When CO adsorbed on Mo(110) already carrying 11.4 O adatoms per square nanometre (1.75 nm² cell) is calculated with r²SCAN+rVV10//rev-vdW-DF2 (remark: the same calculation in rev-vdW-DF2 missed its lab check on clean surfaces; the layer rearranges into a higher form than its reference, and a lower one may exist; the layer has a lower arrangement that the search missed), the E$_{ads}$ (negative if bound) is -1.49 eV. When H$_{2}$O adsorbed on Ru(0001) already carrying 7.9 O adatoms per square nanometre (1.02 nm² cell) is calculated with RPBE//rev-vdW-DF2 (remark: the same calculation in rev-vdW-DF2 missed its lab check on clean surfaces), the E$_{ads}$ (negative if bound) is -0.26 eV and the adsorption energy penalty vs. the clean surface (positive = weaker binding) is -0.09 eV. When adsorption system of H$_{2}$Se on hydroxylated TiO$_{2}$(001) (anatase), 4.7 terminal OH nm^-2 (coverage 0.78 per nm², intact) is calculated with HSE06-D3//r²SCAN+rVV10 (remark: not checked against measurements; the real surface's reconstruction is left out), the adsorption energy E$_{ads}$ (negative = exothermic) is -0.48 eV. When InCl$_{3}$ adsorbed on Si(100)-(2×1) with one OH and one H per dimer, all OH on the same side of the row (coverage 0.85 per nm², intact) is calculated with ωB97M-V//r²SCAN+rVV10 (remark: not checked against measurements; counts from the monomer, though the vapour can be largely dimers), the adsorption energy E$_{ads}$ (negative = exothermic) is -1.54 eV. When CO adsorbed on bare RuAl(110) (coverage 1.00 per nm², intact) is calculated with vdW-DF2 (remark: the same calculation in r2SCAN+rVV10 missed its lab check), the adsorption energy E$_{ads}$ (negative = exothermic) is -1.73 eV. When N2H4 adsorbed on Ir(111) precovered with 7.8 F per nm² (1.03 nm² cell) is calculated with rev-vdW-DF2 (remark: this method missed its lab check on clean surfaces), the E$_{ads}$ (negative if bound) is -3.78 eV and the adsorption energy penalty vs. the clean surface (positive = weaker binding) is -2.06 eV. When SiMe2(NMe2)2 adsorbed on amorphous Al2O3 with 7.2 OH per nm² (coverage 0.90 per nm², intact) is calculated with r²SCAN+rVV10 (remark: not checked against measurements; one small patch, and a learned potential made the glass; the surface is metastable, as it has a lower form), the adsorption energy E$_{ads}$ (negative = exothermic) is -1.41 eV. We ran r²SCAN+rVV10 on Ta(NtBu)(NEt2)3 adsorbed on fluorinated monoclinic HfO2(-111), with 18.3 F per nm² (coverage 0.57 per nm², intact) (remark: not checked against measurements; the surface is metastable, as it has a lower form; a bond of the surface opens) and found that its adsorption energy E$_{ads}$ (negative = exothermic) is -1.71 eV. We ran r²SCAN+rVV10 on PH$_{3}$ adsorbate on the (0001) surface of α-quartz SiO$_{2}$ with a geminal silanol coverage of 9.7 per nm² (coverage 0.70 per nm², intact) (remark: this method missed its lab check) and found that its adsorption energy E$_{ads}$ (negative = exothermic) is -0.25 eV. When BCl$_{3}$/β-Mo$_{2}$N(001) (clean surface) (coverage 0.69 per nm², intact) is calculated with vdW-DF2 (remark: the same calculation in r2SCAN+rVV10 missed its lab check; the surface is metastable, as it has a lower form; at best metastable, as a reacted form is lower in r2SCAN+rVV10), the adsorption energy E$_{ads}$ (negative = exothermic) is -1.54 eV. When MoF$_{6}$/freestanding 1L-MoS$_{2}$ with V_S in the top S plane at a concentration of 1 per 16 sites of that plane (coverage 0.72 per nm², intact) is calculated with rev-vdW-DF2//r²SCAN+rVV10 (remark: not checked against measurements; the gap nearly closes, so it's sensitive to the cell and method), the adsorption energy E$_{ads}$ (negative = exothermic) is -0.33 eV. We ran r²SCAN+rVV10//rev-vdW-DF2 on Cl adatom on Rh(111) precovered with 4.0 Cl atoms per nm² (1.01 nm² cell) (remark: the same calculation in rev-vdW-DF2 missed its lab check on clean surfaces; the slab's lower magnetic state isn't used) and found that its E$_{ads}$ (negative if bound) is -3.41 eV and its adsorption energy penalty vs. the clean surface (positive = weaker binding) is 0.40 eV. When MeSH adsorbed on bare Ge(100), with buckled dimers (p(2×2)) (coverage 0.78 per nm², intact) is calculated with rev-vdW-DF2//r²SCAN+rVV10 (remark: the same calculation in r2SCAN+rVV10 missed its lab check), the adsorption energy E$_{ads}$ (negative = exothermic) is -0.90 eV. When AlMe3 adsorbed on β-Si3N4(0001) with 6.0 NH2 and 6.0 NH per nm² (coverage 0.67 per nm², intact) is calculated with RPBE-D3//r²SCAN+rVV10 (remark: not checked against measurements; counts from the monomer, though the vapour can be largely dimers), the adsorption energy E$_{ads}$ (negative = exothermic) is -1.37 eV. We ran r²SCAN+rVV10 on tBuNH2 adsorbed on bare Co(0001) (coverage 1.19 per nm², intact) (remark: this method missed its lab check) and found that its adsorption energy E$_{ads}$ (negative = exothermic) is -1.27 eV. When CH$_{3}$I on Si-terminated tetragonal MoSi$_{2}$(112) is calculated with r²SCAN+rVV10//rev-vdW-DF2 (remark: the same calculation in rev-vdW-DF2 missed its lab check), the E$_{ads}$ (negative if bound) is -0.58 eV and the ΔE$_{f}$ (vs. CH$_{4}$(g), HI(g), H$_{2}$(g)) is 0.15 eV. When acetylacetone enol adsorbed on a bare Cu(111) slab (coverage 1.14 per nm², intact) is calculated with rev-vdW-DF2 (remark: the same calculation in r2SCAN+rVV10 missed its lab check), the adsorption energy E$_{ads}$ (negative = exothermic) is -0.58 eV. When WF$_{6}$ on the bare Cu$_{2}$O(111) surface (coverage 0.81 per nm², intact) is calculated with HSE06-D3//r²SCAN+rVV10 (remark: not checked against measurements), the adsorption energy E$_{ads}$ (negative = exothermic) is -1.38 eV. When NO adsorbed on bare InP(110) (coverage 0.68 per nm², intact) is calculated with r²SCAN+rVV10 (remark: this method missed its lab check; a bond of the surface opens), the adsorption energy E$_{ads}$ (negative = exothermic) is -0.51 eV. When tricarbonyl(1,3-cyclohexadiene)ruthenium adsorbed on bare TiN(100) (coverage 0.86 per nm², intact) is calculated with r²SCAN+rVV10 (remark: this method missed its lab check), the adsorption energy E$_{ads}$ (negative = exothermic) is -1.61 eV.